First-principles data

YNi2InO7 (Imma) by r²SCAN+U → computed bandgap 1.00 eV